DFT results

GeSb<sub>2</sub>Se<sub>4</sub> (R3m, No. 160), neutral missing Ge atom, supercell size: 28 atoms by rVV10 → average outward breathing displacement of the defect's nearest neighbours -0.010 Å, largest displacement magnitude among host-lattice atoms 0.206 Å